First-principles data

Task: estimate the r²SCAN result for a neutral nitrogen-site vacancy (site 5 of 7) in rhombohedral Ga3 In4 N7 in R3m, #160 (42 atoms per supercell).
Answer: mean outward shift of the defect site's first shell of neighbours -0.098 Å and largest shift of a host atom 0.205 Å

Task: estimate the r²SCAN result for a neutral titanium-site vacancy (site 2 of 4) in triclinic C5 Ta2 Ti8 in P-1, #2 (30 atoms per supercell).
Answer: mean outward shift of the defect site's first shell of neighbours 0.060 Å and largest shift of a host atom 0.090 Å

Task: estimate the GGA-PBEsol result for neutral indium on the copper site in monoclinic Ca1 Cu1 In4 in P21/m, #11 (24 atoms per supercell).
Answer: mean outward shift of the defect site's first shell of neighbours 0.209 Å and largest shift of a host atom 0.250 Å

Q: What does r²SCAN give for a neutral nickel-site vacancy (site 1 of 5) in orthorhombic La1 Ni10 Sc1 in Pmmm, #47 (24 atoms per supercell)?
A: The mean outward shift of the defect site's first shell of neighbours is -0.053 Å and the largest shift of a host atom is 0.074 Å.

Q: What does r²SCAN give for a neutral W vacancy in ZrNbW4 in F-43m (24-atom cell)?
A: The mean outward shift of the defect site's first shell of neighbours is -0.101 Å and the largest shift of a host atom is 0.108 Å.

Q: What does r2SCAN+rVV10 give for a neutral tellurium-site vacancy in hexagonal Se6 Ta1 Te2 W3 in P-6m2, #187 (36 atoms per supercell)?
A: The mean outward shift of the defect site's first shell of neighbours is -0.134 Å and the largest shift of a host atom is 0.158 Å.

Task: estimate the r²SCAN result for a neutral magnesium-site vacancy (8-fold site) in rhombohedral Cu4 Mg3 Zr1 in R-3m, #166 (32 atoms per supercell).
Answer: mean outward shift of the defect site's first shell of neighbours -0.083 Å and largest shift of a host atom 0.158 Å

Task: estimate the r²SCAN result for a neutral cobalt-site vacancy (site 2 of 2) in orthorhombic Co4 Ni3 Pt1 in Pmma, #51 (32 atoms per supercell).
Answer: mean outward shift of the defect site's first shell of neighbours -0.014 Å and largest shift of a host atom 0.068 Å

Task: estimate the r²SCAN result for a neutral lanthanum-site vacancy (next to 2 S, 1 Sb and 3 Se) in orthorhombic La4 S1 Sb1 Se2 in Imma, #74 (32 atoms per supercell).
Answer: mean outward shift of the defect site's first shell of neighbours 0.045 Å and largest shift of a host atom 0.144 Å

Q: What does r²SCAN give for a neutral Hf-on-Al antisite in Hf3AlN2 in P63/mmc (48-atom cell)?
A: The mean outward shift of the defect site's first shell of neighbours is 0.035 Å and the largest shift of a host atom is 0.127 Å.

Task: estimate the r²SCAN result for a neutral nitrogen-site vacancy (site 1 of 4) in trigonal N3 Nb2 Ta1 in P-3m1, #164 (48 atoms per supercell).
Answer: mean outward shift of the defect site's first shell of neighbours -0.016 Å and largest shift of a host atom 0.040 Å

Q: What does GGA-PBEsol give for a neutral plutonium-site vacancy in B2 PuSe (32 atoms per supercell)?
A: The mean outward shift of the defect site's first shell of neighbours is 0.072 Å and the largest shift of a host atom is 0.153 Å.

Task: estimate the r²SCAN result for a neutral Co vacancy (site 1 of 4) in TiTaCo4Pt2 in Pmm2 (32-atom cell) (remark: doubtful).
Answer: mean outward shift of the defect site's first shell of neighbours -0.003 Å and largest shift of a host atom 0.062 Å

Task: estimate the r²SCAN result for neutral gallium on the rhodium site in hexagonal Ga3 Rh2 Ru1 Sc3 in P-62m, #189 (27 atoms per supercell).
Answer: mean outward shift of the defect site's first shell of neighbours 0.064 Å and largest shift of a host atom 0.096 Å

Q: What does GGA-PBEsol give for a neutral germanium-site vacancy (site 11 of 11) in triclinic Ge11 Sn5 in P1, #1 (48 atoms per supercell)?
A: The mean outward shift of the defect site's first shell of neighbours is -0.567 Å and the largest shift of a host atom is 0.590 Å.

Q: What does r²SCAN give for a neutral cobalt-site vacancy in rhombohedral Co3 Cu3 S8 in R-3m, #166 (28 atoms per supercell)?
A: The mean outward shift of the defect site's first shell of neighbours is -0.077 Å and the largest shift of a host atom is 0.595 Å.

Q: What does r²SCAN give for a neutral oxygen-site vacancy (5-fold site) in tetragonal Ba2 Ca1 Cu2 O6 Zn1 in P4/mmm, #123 (48 atoms per supercell)?
A: The mean outward shift of the defect site's first shell of neighbours is -0.013 Å and the largest shift of a host atom is 0.083 Å.

Task: estimate the r²SCAN result for a neutral Ni vacancy (12-fold site) in Ni6In2C in P4/mmm (36-atom cell).
Answer: mean outward shift of the defect site's first shell of neighbours -0.003 Å and largest shift of a host atom 0.175 Å

Q: What does r²SCAN give for a neutral Sb vacancy (next to 4 In) in In5GaSb6 in P2 (24-atom cell)?
A: The mean outward shift of the defect site's first shell of neighbours is -0.271 Å and the largest shift of a host atom is 0.962 Å.

Task: estimate the r²SCAN result for neutral phosphorus on the arsenic site (site 1 of 2) in monoclinic As3 P1 S2 Sc6 in C2/m, #12 (36 atoms per supercell).
Answer: mean outward shift of the defect site's first shell of neighbours -0.047 Å and largest shift of a host atom 0.058 Å

Task: estimate the HSE result for a neutral O vacancy (next to 1 Mg, 2 Si and 1 Zn) in MgZn3Si2O8 in Imm2 (28-atom cell).
Answer: mean outward shift of the defect site's first shell of neighbours -0.106 Å and largest shift of a host atom 0.686 Å

Q: What does r²SCAN give for a neutral strontium-site vacancy in rhombohedral Ge2 Sr1 in R-3m, #166 (24 atoms per supercell)?
A: The mean outward shift of the defect site's first shell of neighbours is -0.028 Å and the largest shift of a host atom is 0.111 Å.

Task: estimate the r²SCAN result for a neutral titanium-site vacancy in hexagonal Al2 Cu3 Ti1 in P63/mmc, #194 (48 atoms per supercell).
Answer: mean outward shift of the defect site's first shell of neighbours -0.015 Å and largest shift of a host atom 0.059 Å

Q: What does r²SCAN give for a neutral rhodium-site vacancy (next to 8 Rh and 4 V) in tetragonal Ga1 Rh6 V1 in P4/mmm, #123 (32 atoms per supercell)?
A: The mean outward shift of the defect site's first shell of neighbours is -0.051 Å and the largest shift of a host atom is 0.076 Å.

Q: What does r²SCAN give for a neutral Pt vacancy in PtPdAgB in R3m (28-atom cell)?
A: The mean outward shift of the defect site's first shell of neighbours is 0.095 Å and the largest shift of a host atom is 0.113 Å.

Q: What does r²SCAN give for neutral niobium on the vanadium site in trigonal Nb1 P1 V1 in P31m, #157 (27 atoms per supercell)?
A: The mean outward shift of the defect site's first shell of neighbours is 0.035 Å and the largest shift of a host atom is 0.075 Å.

Task: estimate the r2SCAN+rVV10 result for a neutral sulfur-site vacancy in monoclinic Cl2 Mn2 S1 in C2/m, #12 (30 atoms per supercell).
Answer: mean outward shift of the defect site's first shell of neighbours -0.132 Å and largest shift of a host atom 0.182 Å

Q: What does r²SCAN give for a neutral N vacancy in Ba3SnN in P63/mmc (30-atom cell)?
A: The mean outward shift of the defect site's first shell of neighbours is 0.321 Å and the largest shift of a host atom is 0.336 Å.

Task: estimate the GGA-PBEsol result for a neutral Zn vacancy in Sr3Pt4Zn4 in I-42m (33-atom cell).
Answer: mean outward shift of the defect site's first shell of neighbours -0.442 Å and largest shift of a host atom 1.035 Å

Task: estimate the r²SCAN result for a neutral platinum-site vacancy in cubic Co4 Nb1 Pt1 in F-43m, #216 (24 atoms per supercell).
Answer: mean outward shift of the defect site's first shell of neighbours 0.002 Å and largest shift of a host atom 0.037 Å

Q: What does r²SCAN give for a neutral tin-site vacancy in hexagonal Br1 La5 Sn3 in P63/mcm, #193 (36 atoms per supercell)?
A: The mean outward shift of the defect site's first shell of neighbours is 0.033 Å and the largest shift of a host atom is 0.160 Å.

Q: What does r²SCAN give for a neutral tungsten-site vacancy (site 1 of 8) in trigonal Nb1 Ta3 W8 in P3m1, #156 (36 atoms per supercell)?
A: The mean outward shift of the defect site's first shell of neighbours is -0.036 Å and the largest shift of a host atom is 0.104 Å.